Calculated properties

At the r2SCAN+U level, NbMnSr2O6 [I4/mmm] shows a V/N of 12.6 Å³ per atom.
According to r2SCAN+U, Cu2PdO4 [C2/m] has a V/N of 10.8 Å³ per atom.